Calculated properties

Within r2SCAN with HSE06 band edges, TiZn2 on InGaAs2(110) (remark: this method failed its lab check) is found to have a Schottky barrier Φ_n of -0.30 eV and a Schottky barrier Φ_p of 0.82 eV.
Y0.7Al0.3O1.5/GaN was studied in r2SCAN with hybrid band edges (remark: a learned potential made the glass; this method failed a lab check: barrier for electrons), where its conduction band offset (insulator relative to the semiconductor) equals 1.572 eV.
Ni3Si on Si(001), with segregated Ir was studied in r2SCAN with HSE06 band edges (remark: this method failed its lab check), where its Schottky barrier Φ_n equals 0.61 eV and its Schottky barrier Φ_p equals 0.51 eV.
F_i at the C49-TiSi2(131)/Si(111) interface (2D concentration of 1.3×10¹⁴ atoms per cm²) was studied in r2SCAN (remark: another sort of site lies lower; a lone dopant may differ; an idealized interface; this method failed its lab check), where its electron SBH equals 0.55 eV and its Schottky barrier height for holes equals 0.23 eV.
Si0.7Sr0.3O1.7/InAs was studied in r2SCAN with hybrid band edges (remark: a learned potential made the glass; this method failed its lab check), where its conduction band offset (insulator relative to the semiconductor) equals 4.005 eV and its valence band offset (barrier for holes) equals 3.683 eV.
Within r2SCAN+rVV10 with HSE06 band edges, a trigonal IrGe4(10-10) contact on wurtz-kesterite Ag2ZnSiS4(010) (remark: this method failed a lab check: a barrier's change between two metals on one substrate) is found to have a Schottky barrier Φ_n of 0.79 eV and a Schottky barrier Φ_p of 2.19 eV.
ZrIr3/GaN(000-1) was studied in r2SCAN with HSE06 band edges (remark: this method failed its lab check), where its Schottky barrier Φ_n equals 2.26 eV and its Schottky barrier Φ_p equals 0.89 eV.
Fm-3m Th(110) on Pna21 MgSiN2(010) was studied in r2SCAN+rVV10 with HSE06 band edges (remark: this method failed a lab check: a barrier's change between two metals on one substrate), where its Schottky barrier Φ_n equals 2.49 eV and its Schottky barrier Φ_p equals 3.10 eV.
Within r2SCAN with HSE06 band edges, YPd3/InGaAs2(001) (remark: this method failed its lab check) is found to have a Schottky barrier Φ_n of -0.14 eV and a Schottky barrier Φ_p of 0.66 eV.
Within r2SCAN with HSE06 band edges, V2Ga5/InAlAs2(110) (remark: this method failed its lab check) is found to have a Schottky barrier Φ_n of 0.32 eV and a Schottky barrier Φ_p of 1.04 eV.
Within r2SCAN with hybrid band edges, amorphous Si0.7Al0.3O1.85 on 4H-SiC (remark: a learned potential made the glass; this method failed a lab check: barrier for electrons) is found to have a conduction band offset (insulator relative to the semiconductor) of 2.415 eV.
P6/mmm YCu5(10-10) on Cmce KO(111) was studied in r2SCAN+rVV10 with HSE06 band edges (remark: this method failed a lab check: a barrier's change between two metals on one substrate), where its Schottky barrier Φ_n equals 1.74 eV and its Schottky barrier Φ_p equals 2.50 eV.